Ba₂P₂S₆ [P2₁/c, no. 14], at 600 K by r²SCAN+rVV10 => lattice thermal conductivity κL in the a direction 0.75 W m-1 K-1, lattice contribution to the b-axis thermal conductivity 0.61 W m-1 K-1, κph ∥ c 0.97 W m-1 K-1
NdTeCl [P4/nmm], at 300 K by r²SCAN+rVV10 => κph 4.4 W m-1 K-1, isotope-pure lattice thermal conductivity (LTC) 4.5 W m-1 K-1, phonon thermal conductivity for a grain size of 100 nm 3.5 W m-1 K-1, lattice thermal diffusivity 3.0 mm²/s, constant-volume heat capacity 1.47 MJ/(m³ K), heat-capacity-weighted anharmonic linewidth-to-frequency ratio in percent 1.7
NiCrO₄ [Cmcm, no. 63], at 300 K by r²SCAN+U => κph 13 W m-1 K-1, isotope-pure lattice thermal conductivity (LTC) 13 W m-1 K-1, phonon thermal conductivity for a grain size of 100 nm 7.9 W m-1 K-1, lattice thermal diffusivity 4.9 mm²/s, constant-volume heat capacity 2.58 MJ/(m³ K), heat-capacity-weighted anharmonic linewidth-to-frequency ratio in percent 1.2
Mn₃TiS₆ [R3, no. 146], at 600 K by r²SCAN (remark: metallic, and in good metals electrons carry most of the heat; the lattice part leaves out scattering by electrons, so may be too high) => lattice thermal conductivity κL in the a direction 1.6 W m-1 K-1, lattice contribution to the b-axis thermal conductivity 1.6 W m-1 K-1, κph ∥ c 2.0 W m-1 K-1
LaBN₂ [P1̄, no. 2], at 600 K by r²SCAN => lattice thermal conductivity κL in the a direction 2.0 W m-1 K-1, lattice contribution to the b-axis thermal conductivity 1.8 W m-1 K-1, κph ∥ c 2.4 W m-1 K-1
ruarsite (RuAsS) [P21/c], at 300 K by r²SCAN => lattice thermal conductivity κL in the a direction 33 W m-1 K-1, lattice contribution to the b-axis thermal conductivity 29 W m-1 K-1, κph ∥ c 34 W m-1 K-1
melilite-type Ho₂Be₂SiO₇, at 300 K by r²SCAN => κph 7.3 W m-1 K-1, isotope-pure lattice thermal conductivity (LTC) 7.4 W m-1 K-1, phonon thermal conductivity for a grain size of 100 nm 4.0 W m-1 K-1, lattice thermal diffusivity 2.8 mm²/s, constant-volume heat capacity 2.60 MJ/(m³ K), heat-capacity-weighted anharmonic linewidth-to-frequency ratio in percent 1.7
SrSc₂S₄ [Pnma, no. 62], at 300 K by r²SCAN => lattice thermal conductivity κL in the a direction 2.8 W m-1 K-1, lattice contribution to the b-axis thermal conductivity 5.9 W m-1 K-1, κph ∥ c 2.7 W m-1 K-1